DFT results

Cu4NH [No. 215]; PBE+D3; lowest Γ-point phonon frequency excluding acoustic modes (imaginary reported as negative) 47.32 cm⁻¹
Ru4GeSi3 [R3]; HSEsol (remark: doubtful: the step to a band edge, which was taken from another method's bands, may not hold here); calculated direct gap Eg,dir 0.693 eV
Sn2Ge5Si [C2]; PBEsol; cell length a 8.308 Å; b-axis lattice constant 11.63 Å; length of lattice vector c 5.877 Å; theoretical density 5.198 g cm⁻³; mean NN distance 2.479 Å
LiMnS2 [R-3m], -0.75% biaxial strain in the (10-10) plane; PBE (remark: not the ground state); volume per atom 16.1 Å³/atom